DFT results

Within DFT (r2SCAN), the Mo_Cu–Mo_Cu defect pair in cubic Cu (Fm-3m) (cell with 108 lattice sites, actual separation 2.37 Å, nominal site separation 2.53 Å, 4 mutual host neighbours) is found to have a local magnetic moment on Mo of 0.00 μB.